First-principles data

According to DFT-PBEsol, ZnSe in F-43m (on the lattice of ZnS) has an average nearest-neighbor distance of 2.320 Å and a mean Se-site bond distance (CN = 4) of 2.320 Å.
At the DFT-PBE level, Fe₃NiC₄ in Cm (cell parameters taken from Fe₃NiB₄) shows an average nearest-neighbor distance of 1.929 Å and a mean first-shell distance at the C site of 2.057 Å.
At the DFT-PBEsol level, barium stannate (BaSnO₃) in Cmmm (cell parameters taken from PbSnO₃) shows an average nearest-neighbor distance of 2.213 Å and a mean Ba-site bond distance (CN = 5) of 2.890 Å.
At the DFT-PBEsol level, In4PAsSb2 in R3m (+4.5% shear strain between [1-100] and [0001]) shows an average nearest-neighbor distance of 2.664 Å, a shortest P–neighbor distance in the first coordination shell of 2.544 Å and a maximum distance from P to its first-shell neighbors of 2.653 Å.
At the DFT-PBEsol level, AuSn₄ in Ccce (cell parameters taken from NiSn₄) shows an average nearest-neighbor distance of 2.765 Å and a mean Au-site bond distance (CN = 8) of 2.789 Å.
According to DFT-PBE, Sc₃InAl₂N₆ in P4mm ((001)-plane biaxial strain: +1.6%, cell clamped out of plane) has an average nearest-neighbor distance of 2.089 Å, a shortest N–neighbor distance in the first coordination shell of 2.037 Å and a maximum distance from N to its first-shell neighbors of 2.489 Å.
At the DFT-PBE level, Fe₈Co₅Ni₃ in P2/m ((001)-plane biaxial strain: +1.6%, cell clamped out of plane) shows an average nearest-neighbor distance of 2.481 Å, a shortest Co–neighbor distance in the first coordination shell of 2.479 Å and a maximum distance from Co to its first-shell neighbors of 3.118 Å.
According to DFT-PBE, w-boron nitride ((0001)-plane biaxial strain: +1.5%, cell clamped out of plane) has an average nearest-neighbor distance of 1.583 Å, a shortest N–neighbor distance in the first coordination shell of 1.583 Å and a maximum distance from N to its first-shell neighbors of 1.587 Å.
According to DFT-PBE, IrCoSi₂ in P2₁ (ε = +2.4% along [001], all other strain components zero) has an average nearest-neighbor distance of 2.392 Å, a shortest Si–neighbor distance in the first coordination shell of 2.363 Å and a maximum distance from Si to its first-shell neighbors of 3.015 Å.
According to DFT-PBE, Ga₇P₆As in Imm2 (ε = +2% along [100], all other strain components zero) has an average nearest-neighbor distance of 2.397 Å, a shortest Ga–neighbor distance in the first coordination shell of 2.386 Å and a maximum distance from Ga to its first-shell neighbors of 2.478 Å.
At the DFT-PBEsol level, Pb₂PdHgO₄ in P4/mmm (cell parameters taken from Ba₂PdHgO₄) shows an average nearest-neighbor distance of 2.169 Å and a mean Pb-site bond distance (CN = 8) of 2.841 Å.
According to DFT-PBEsol, Sr₂Hg₄CdIn in R3̄m (ε = +1.6% along [11̄00], all other strain components zero) has an average nearest-neighbor distance of 3.184 Å, a shortest In–neighbor distance in the first coordination shell of 3.220 Å and a maximum distance from In to its first-shell neighbors of 3.733 Å.
According to DFT-PBEsol, GeSiO₄ in P4̄2₁m ((001)-plane biaxial strain: +2.4%, cell clamped out of plane) has an average nearest-neighbor distance of 1.802 Å, a shortest Ge–neighbor distance in the first coordination shell of 1.885 Å and a maximum distance from Ge to its first-shell neighbors of 1.950 Å.
At the DFT (LDA) level, PbBi₂HfO₆ in R3 (cell parameters taken from PbBi₂TiO₆) shows an average nearest-neighbor distance of 2.137 Å and a mean Hf-site bond distance (CN = 6) of 2.072 Å.
At the DFT-PBE level, a sheet of Sb3ScSe2Te4 shows an average nearest-neighbor distance of 2.842 Å, a thickness excluding van der Waals radii of 7.097 Å, a lattice parameter along the a axis of 4.161 Å, a lattice parameter b of 7.355 Å and a mean Sc-site bond distance (CN = 6) of 2.877 Å.
According to DFT-r2SCAN, Cd3ZnS3Se in Pm (+2.25% uniaxial strain along [010], other dimensions held) has an average nearest-neighbor distance of 2.472 Å, a shortest Cd–neighbor distance in the first coordination shell of 2.551 Å and a maximum distance from Cd to its first-shell neighbors of 2.682 Å.
According to rVV10, WMoS₄ in P6̄m2 (cell parameters taken from WMoSe₄) has an average nearest-neighbor distance of 2.476 Å and a mean S-site bond distance (CN = 3) of 2.476 Å.
According to DFT-PBEsol, AuAgAl in R3m (shear strain of +2.4% between the [0001] and [112̄0] directions) has an average nearest-neighbor distance of 2.641 Å, a shortest Al–neighbor distance in the first coordination shell of 2.624 Å and a maximum distance from Al to its first-shell neighbors of 2.967 Å.
According to DFT-PBEsol, zinc-blende CdTe in F-43m (+1% uniaxial strain along [111], other dimensions held) has an average nearest-neighbor distance of 2.820 Å, a shortest Cd–neighbor distance in the first coordination shell of 2.820 Å and a maximum distance from Cd to its first-shell neighbors of 2.825 Å.
According to DFT-PBEsol, ScGaO₃ in C2/m (cell parameters taken from GdGaO₃) has an average nearest-neighbor distance of 1.988 Å and a mean Sc-site bond distance (CN = 7) of 2.294 Å.
At the DFT-PBEsol level, Mg₇Li in P6̄m2 ((0001)-plane biaxial strain: -1.5%, cell clamped out of plane) shows an average nearest-neighbor distance of 3.094 Å, a shortest Li–neighbor distance in the first coordination shell of 3.090 Å and a maximum distance from Li to its first-shell neighbors of 3.119 Å.
At the DFT-PBE level, rock-salt lithium bromide (shear strain of +1.8% between the [001] and [110] directions) shows an average nearest-neighbor distance of 2.756 Å, a shortest Br–neighbor distance in the first coordination shell of 2.756 Å and a maximum distance from Br to its first-shell neighbors of 2.756 Å.
At the DFT-PBEsol level, MgCdZn2O4 in R3m (+2.25% biaxial strain in the (11-20) plane, other dimensions held) shows an average nearest-neighbor distance of 2.017 Å, a shortest Zn–neighbor distance in the first coordination shell of 1.985 Å and a maximum distance from Zn to its first-shell neighbors of 2.039 Å.
According to DFT-PBE, GaBNP in P3m1 (cell parameters taken from AlBNP) has an average nearest-neighbor distance of 1.770 Å and a mean Ga-site bond distance (CN = 3) of 1.963 Å.